clean ruthenium (0001) surface, (cyclopentadienyl)tris(dimethylamido)hafnium adsorbed on a full inhibitor layer of aniline (bound by aniline → C6H6N* + ½ H2; 1.9 per nm²), less one molecule per cell,, in-plane cell area 1.57 nm², pressure of the gas 10 Pa by transition-state theory on rev-vdW-DF2//r2SCAN+rVV10 (remark: not checked against measurements; with estimated vibrations) -> log10 θ$_{mol}$,eq (fractional, non-reactive) at 250 °C -1.1
adsorbate-free Si(100) with buckled Si-Si dimers in a p(2×2) arrangement, S atom (bonded to 2 O) of intact adsorbed SO2, adsorbate coverage of 0.85 per nm² by r2SCAN ΔSCF on r2SCAN+rVV10 geometries (remark: its lab check passed, but had no case like this; less sure, as electrons probably drifted into a level that the hole pulls down) -> S 2p3/2 binding energy (referenced to the vacuum level of the adsorbate-free surface, calibrated to one measured line) 169.48 eV